Compound; System; Theory; Remark; Shortest bond length Zr-O [Å]; Longest bond length Zr-O [Å]; Bond length Zr-N (to the adsorbate) [Å]
hydroxylated monoclinic ZrO2(-111), with 4.5 bridging OH per nm²; "surface Zr atom (bonded to 6 O, and to N of the adsorbate; 1.5 Å below the adsorbate-free surface's top heavy atom; one of 2 alike) beside intact adsorbed Sn(NMe2)4, coverage 0.75 per nm²"; r²SCAN+rVV10; a bond of the surface opens; 2.09; 2.30; 2.50